Within PET-OMat-S (machine-learned potential), rhombohedral Ge₃Nb₂Ta₃Ti [R3, rhombohedral] (remark: doubtful: the cell and its end members may not have kept one structure) is found to have an energy of mixing from TiNb5Ge3 and TiTa5Ge3 in the R3 structure of 5.932 meV/atom.

rhombohedral Ge₃NbTa₄Ti [R3, rhombohedral] was studied in PET-OMat-S (machine-learned potential) (remark: doubtful: the cell and its end members may not have kept one structure), where its energy of mixing from TiNb5Ge3 and TiTa5Ge3 in the R3 structure equals 4.388 meV/atom.